Computed values

We ran DFT-LDA on MoVS4 (space group P-6m2) and found that its magnetic moment is 0.0 μB/atom.
When CrCuBa$_2$F$_8$ (space group Fmmm, no. 69) ((100)-plane biaxial strain: +1.5%) is calculated with DFT (PBEsol), the magnetic moment is 0.3 μB/atom.
We ran DFT (PBEsol) on VMnBa$_2$O$_6$ (space group Pmm2, no. 25) ((001)-plane biaxial strain: +1.5%) and found that its magnetic moment is 0.4 μB/atom.
We ran PBE+U on Cr$_6$Cd$_2$BaO$_{12}$ (space group P$\bar{6}$, no. 174) and found that its magnetic moment is 0.9 μB/atom.